DFT results

AgBeAlTe3 (P21) | HSE06 | magnetic moment 0.0 μB per atom